When the reaction O-GeMe3* + H → O-GeMe2* + CH4 (ligand's removal by a hydrogen atom; following O-H* + GeMe4 → O-GeMe3* + CH4; the grafted Ge is bonded to one O of the surface) on hydroxylated α-cristobalite SiO$_{2}$(101) (single silanols, 4.9 OH/nm²) (1.63 nm² cell) is calculated with rev-vdW-DF2//r²SCAN+rVV10 (remark: not checked against measurements), the E$_{a}$ (from the adsorbed state) is 0.39 eV, the E(TS) − E(separated reactants) is 0.36 eV, the reverse barrier from the adsorbed products is 1.78 eV and the effective activation barrier E$_{eff}$ (maximum height of any state above any preceding state, desorption included) is 0.39 eV. When the etch step (*C)2(*CH)CH + HF(g) + HF(g) → (*C)2(*CH)CF + HF(g) + H2(g) (HF replacing H, with a second HF as the proton's relay) on H-terminated diamond(100)-(2×1), one H per dimer atom (1.01 nm² cell) is calculated with rev-vdW-DF2//r²SCAN+rVV10 (remark: r2SCAN+rVV10 missed its lab check on barriers; the saddle may be that of another motion), the energy barrier from the adsorbed reactants to the transition state is 3.00 eV, the ΔE‡ measured from the separated reactants is 2.54 eV and the reverse barrier from the adsorbed products is 2.31 eV. We ran rev-vdW-DF2//r²SCAN+rVV10 on the etch step *TiF2 + HCl(g) → *TiF2-Cl + H (on 1 O) (HCl splitting its H-Cl bond) on fluorinated TiO$_{2}$ anatase (101), 5.2 terminal and 5.2 bridging F atoms per nm² (1.16 nm² cell) (remark: not checked against measurements) and found that its energy barrier from the adsorbed reactants to the transition state is 1.31 eV, its ΔE‡ measured from the separated reactants is 1.15 eV, its reverse barrier height is 0.10 eV and its effective barrier (largest energy rise from an earlier to a later state along the pathway) is 1.31 eV. When the etch step (*GeH)(*Si)2Si(OH) + H2O(g) → (*Si)2Si(OH)2 + *GeH2 (H2O breaking the Si-Ge dimer bond) on Si0.5Ge0.5(100)-(2×1), with one H on each dimer atom (at the Si that starts bonded to O at 1.66, Si at 2.35, Si at 2.36 and Ge at 2.47 Å, whose 2.47 Å bond breaks, 1.22 nm² cell) is calculated with r²SCAN+rVV10 (remark: this method missed its lab check on barriers; one random arrangement of the alloy), the energy barrier from the adsorbed reactants to the transition state is 1.17 eV. When the reaction O-H* + SiH4 → O-SiH3* + H2 (first ligand exchange) on hydroxylated monoclinic HfO$_{2}$($\bar{1}$11), with 2.3 terminal OH and 2.3 bridging OH per nm² (1.31 nm² cell) is calculated with HSE06-D3(BJ)//r²SCAN+rVV10 (remark: r2SCAN+rVV10 missed its lab check on barriers; the saddle may be that of another motion), the energy barrier, largest rise from a minimum to a saddle point is 0.53 eV, the E(TS) − E(separated reactants) is -0.12 eV, the E$_{b}$,rev (largest rise from a minimum to a transition state) is 1.06 eV and the effective activation barrier E$_{eff}$ (maximum height of any state above any preceding state, desorption included) is 0.53 eV. We ran HSE06-D3(BJ)//r²SCAN+rVV10 with a ωB97M-V cluster correction on the reaction N-H* + Cu(dmap)2 → N-Cu(dmap)* + Hdmap (first ligand exchange; dmap = 1-dimethylamino-2-propoxo) on β-Si3N4(0001) with 6.0 NH2 and 6.0 NH per nm² (1.50 nm² cell) (remark: r2SCAN+rVV10 missed its lab check on barriers) and found that its activation barrier from the adsorbed state is 0.98 eV, its apparent barrier referenced to separated reactants is 0.00 eV, its reverse barrier from the adsorbed products is 0.14 eV and its ΔE‡_overall, largest rise from any state to a subsequent one, desorption step included is 1.55 eV. We ran RPBE//r²SCAN+rVV10 on the ligand transfer F* + HCl → Cl* + HF, which hands Cl to a top Y atom (originally bonded to 8 F) on YF$_{3}$(010) slab (1.66 nm² cell) (remark: r2SCAN+rVV10 missed its lab check on barriers; a lower path may exist) and found that its intrinsic activation energy (relative to the adsorbed reactant) is 0.52 eV, its energy of the TS referenced to the separated reactants is 0.56 eV and its reverse barrier from the adsorbed products is 0.26 eV. When the reaction OH* + NH3 → NH2* + H2O (surface group's replacement) on hydroxylated rutile SnO$_{2}$(110) with 4.7 terminal and 4.7 bridging OH groups per nm² (1.29 nm² cell) is calculated with rev-vdW-DF2//r²SCAN+rVV10 (remark: not checked against measurements; sensitive to the slab's thickness), the activation barrier from the adsorbed state is 2.22 eV, the apparent barrier referenced to separated reactants is 1.64 eV and the reverse barrier from the adsorbed products is 1.80 eV. We ran r²SCAN+rVV10 on the reaction As-Se + NH3 → As-NH2 + H-Se of one molecule with one As-Se bond in non-crystalline As$_{2}$Se$_{3}$ (at one 2.41 Å bond picked as typical, with the attacked As bonded to 3 Se, and the leaving Se to 2 As at an angle of 94° to the bond) (remark: barely checked against measurements; a learned potential made the glass; other bonds change too; probably about 0.2 eV too low, to judge by coupled cluster on molecules; includes the molecule's move from another atom, where it may react more easily; a higher saddle may lie on the way) and found that its barrier to reaction from the molecule's energetically most favourable state beside the bond is 1.87 eV. When the reaction NH3(g) → NH2* + H* (dissociative adsorption; NH2 goes to the Ga atom and H to the N atom) at two top atoms that face each other across a trough (bare Ga and bare N) on clean (10$\bar{1}$0) surface of GaN (1.32 nm² cell) is calculated with rev-vdW-DF2//r²SCAN+rVV10 (remark: r2SCAN+rVV10 missed its lab check on barriers), the activation barrier from the adsorbed state is 0.19 eV, the apparent barrier referenced to separated reactants is -1.33 eV and the activation energy of the reverse reaction is 0.20 eV. When the reaction NH3(g) + H* → NH2* + H2(g) (exchange with a surface group; the two bonds swap partners) at a surface Si atom on H-covered 4H-SiC(11-20) (1.07 nm² cell) is calculated with rev-vdW-DF2//r²SCAN+rVV10 (remark: not checked against measurements), the E$_{a}$ (from the adsorbed state) is 2.24 eV, the E(TS) − E(separated reactants) is 2.06 eV, the reverse barrier from the adsorbed products is 2.50 eV and the effective activation barrier E$_{eff}$ (maximum height of any state above any preceding state, desorption included) is 2.24 eV. We ran HSE06-D3(BJ)//r²SCAN+rVV10 on the reaction OH* + phenol → OPh* + H2O (surface group's replacement) on (010)-oriented β-Ga$_{2}$O$_{3}$ with a hydroxylated surface, 5.8 terminal and 5.8 bridge-bonded OH per nm² (1.37 nm² cell) (remark: not checked against measurements; the barrier may be largely the molecule's release from another site) and found that its activation barrier from the adsorbed state is 0.59 eV, its apparent barrier referenced to separated reactants is -0.45 eV, its reverse barrier from the adsorbed products is 0.20 eV and its ΔE‡_overall, largest rise from any state to a subsequent one, desorption step included is 0.77 eV.